* TaN in P-6m2, free-standing 1.76 nm thick (11-20) film, 12 atomic layers: RPBE on rescaled r2SCAN geometries density of states at the Fermi level 0.191 states/(eV atom)
* copper in Fm-3m, No. 225, substrate-free layer, 0.25 nm thick, parallel to the (110) plane, 2 monolayers: RPBE on rescaled r2SCAN geometries density of states at the Fermi level 0.409 states/(eV atom)
* purple plague in Fm-3m, No. 225, disorder due to antisite defects, long-range atomic order 0.74, ordered limit 1, random limit 0: r2SCAN on PBEsol geometries density of states at the Fermi level 0.29 states/(eV atom), energy above the perfect crystal 0.146 eV/atom
* molybdenum in Im-3m, No. 229, substrate-free layer, 0.73 nm thick, parallel to the (111) plane, 8 layers of atoms, upper face decorated with ordered fluorine adatoms at an areal density of 5.8 nm⁻²: r²SCAN density of states at the Fermi level (per atom of the conductor) 0.873 states/(eV atom)